Relaxed structures from a DFT study of O on As's site next to Si on Al's site in AlAs (F-43m)

They can include metastable forms, forms that only their symmetry keeps from distorting, and reference structures, such as a clean host or a free molecule. Many lattices were held, and may come from another functional. Learned potentials proposed many of the starting structures, and made any amorphous part.

A supercell with the defect (107 Al, 107 As, 1 O and 1 Si atoms), relaxed in r2SCAN:
216
Lattice="0 0 17.0359 0 17.0361 0 -17.0361 0 0" pbc="T T T"
Al -8.503 2.833 0.002
Al -2.785 2.778 0.001
Al -5.657 5.654 0.002
Al -14.203 8.533 0.002
Al -8.512 8.524 0.002
Al -2.835 8.52 0.009
Al -11.382 11.379 0.002
Al -5.667 11.368 0.012
Al -0.009 11.382 0.008
Al -8.516 14.201 0.009
Al -14.257 14.251 0
Al -5.654 17.027 0.009
Si -0.081 16.954 0.081
Al -2.699 14.337 0.387
As -15.618 1.419 1.288
As -4.122 1.27 1.432
As -9.935 1.418 1.418
As -7.049 4.209 1.429
As -1.411 4.25 1.41
As -12.77 4.266 1.41
As -15.619 7.102 1.417
As -9.933 7.104 1.424
As -4.256 7.092 1.42
As -7.094 9.942 1.426
As -1.427 9.946 1.427
As -12.827 9.988 1.428
As -9.944 12.78 1.42
As -15.767 12.914 1.43
As -12.787 15.625 1.41
As -7.09 15.609 1.427
As -4.263 12.773 1.461
O -1.905 15.131 1.905
Al -0.386 14.336 2.7
Al -2.699 16.649 2.699
Al -14.258 -0.001 2.785
Al -11.369 2.828 2.829
Al -5.594 2.751 2.822
Al 0 2.779 2.784
Al -8.502 5.65 2.829
Al -14.208 5.667 2.829
Al -2.83 5.666 2.83
Al -11.387 8.535 2.829
Al -5.687 8.5 2.841
Al -0.009 8.52 2.835
Al -8.535 11.349 2.841
Al -14.285 11.442 2.822
Al -11.37 14.206 2.83
Al -8.516 17.027 2.835
Al -2.873 11.329 2.873
Al -5.707 14.163 2.873
As -1.431 1.27 4.121
As -15.767 15.605 4.121
As -12.816 1.403 4.225
As -7.083 1.406 4.246
As -15.633 4.22 4.224
As -9.941 4.247 4.25
As -4.242 4.231 4.241
As -12.789 7.095 4.25
As -15.63 9.953 4.246
As -12.806 12.795 4.241
As -7.102 7.081 4.259
As -1.421 7.092 4.255
As -9.955 9.935 4.259
As -4.282 9.907 4.281
As -7.129 12.754 4.281
As -1.461 12.772 4.264
As -9.944 15.616 4.255
As -4.263 15.574 4.263
Al -2.822 2.751 5.593
Al -14.285 14.214 5.594
Al -14.205 2.831 5.663
Al -8.509 2.829 5.663
Al -11.359 5.677 5.665
Al -5.669 5.654 5.669
Al -0.002 5.654 5.657
Al -14.207 8.527 5.663
Al -8.526 8.51 5.675
Al -2.841 8.501 5.687
Al -5.694 11.341 5.694
Al -11.382 11.367 5.669
Al -0.012 11.367 5.668
Al -8.535 14.195 5.687
Al -2.873 14.162 5.707
Al -11.382 17.034 5.657
Al -5.667 17.024 5.668
Al -0.009 17.027 5.654
As -1.429 4.209 7.048
As -12.827 15.607 7.047
As -15.625 1.411 7.083
As -9.939 1.411 7.08
As -4.247 1.406 7.082
As -7.095 4.247 7.094
As -12.78 4.256 7.083
As -15.626 7.098 7.081
As -9.942 7.094 7.096
As -4.26 7.081 7.101
As -12.789 9.941 7.094
As -7.11 9.926 7.109
As -1.426 9.942 7.094
As -15.631 12.789 7.082
As -9.955 12.777 7.101
As -4.281 12.755 7.128
As -7.094 15.61 7.094
As -1.427 15.609 7.089
Al -11.349 2.84 8.499
Al -5.663 2.829 8.509
Al -0.002 2.833 8.503
Al -2.829 5.65 8.501
Al -14.196 5.687 8.499
Al -8.512 5.676 8.512
Al -11.36 8.524 8.512
Al -5.675 8.51 8.526
Al -0.002 8.524 8.511
Al -2.84 11.349 8.535
Al -14.207 11.373 8.509
Al -8.526 11.361 8.525
Al -11.386 14.206 8.501
Al -5.687 14.195 8.535
Al -0.009 14.201 8.516
Al -14.203 17.034 8.503
Al -8.512 17.034 8.511
Al -2.835 17.027 8.516
As -12.769 1.419 9.917
As -7.081 1.411 9.938
As -1.418 1.417 9.934
As -4.25 4.247 9.94
As -15.618 4.267 9.917
As -9.932 4.257 9.931
As -12.779 7.105 9.931
As -7.096 7.094 9.942
As -1.424 7.104 9.932
As -9.942 9.94 9.942
As -15.626 9.955 9.938
As -12.789 12.786 9.94
As -1.421 12.781 9.944
As -15.619 15.618 9.934
As -9.933 15.612 9.932
As -4.256 15.616 9.943
As -4.26 9.935 9.955
As -7.102 12.776 9.955
Al -11.345 0.006 11.345
Al -8.499 2.84 11.348
Al -14.178 2.858 11.325
Al -17.031 5.69 11.345
Al -11.347 5.689 11.346
Al -14.196 8.537 11.348
Al -17.03 0.005 11.356
Al -2.829 2.828 11.369
Al -5.665 5.677 11.358
Al -8.512 8.524 11.36
Al -2.829 8.534 11.386
Al -11.359 11.371 11.358
Al -5.669 11.367 11.382
Al -0.002 11.379 11.382
Al -14.207 14.207 11.368
Al -8.502 14.206 11.386
Al -2.83 14.206 11.37
Al -5.658 17.034 11.382
As -15.593 1.443 12.739
As -9.918 1.419 12.768
As -4.225 1.403 12.815
As -12.766 4.27 12.765
As -7.084 4.256 12.779
As -1.41 4.266 12.769
As -15.618 7.118 12.768
As -9.932 7.104 12.778
As -4.25 7.096 12.788
As -7.095 9.941 12.788
As -12.78 9.952 12.779
As -1.429 9.988 12.826
As -15.633 12.811 12.815
As -9.941 12.786 12.789
As -4.242 12.795 12.805
As -12.77 15.626 12.769
As -7.049 15.607 12.826
As -1.411 15.625 12.786
Al -14.166 0.051 14.167
Al -5.663 2.831 14.204
Al -16.986 2.869 14.167
Al -11.324 2.858 14.177
Al -14.178 5.711 14.177
Al -8.499 5.687 14.195
Al -2.829 5.667 14.207
Al -11.349 8.537 14.195
Al -5.663 8.527 14.206
Al -0.002 8.532 14.202
Al -14.205 11.372 14.204
Al -8.509 11.373 14.206
Al -11.369 14.207 14.207
Al -8.503 17.034 14.202
Al -2.785 -0.001 14.258
Al -2.822 11.442 14.285
Al -5.594 14.214 14.285
Al 0 14.251 14.257
As -12.739 1.443 15.592
As -7.083 1.411 15.624
As -1.288 1.418 15.617
As -4.225 4.22 15.633
As -15.594 4.296 15.593
As -9.918 4.268 15.617
As -12.769 7.118 15.617
As -7.081 7.098 15.625
As -1.418 7.102 15.618
As -15.625 9.953 15.624
As -9.939 9.955 15.625
As -4.247 9.953 15.63
As -12.816 12.811 15.632
As -7.083 12.789 15.63
As -9.935 15.618 15.618
As -15.617 15.747 15.616
As -1.431 12.915 15.765
As -4.122 15.604 15.765
Al -11.356 0.005 17.03
Al -14.167 2.869 16.985
Al -17.03 5.68 17.03
Al -11.345 5.69 17.03
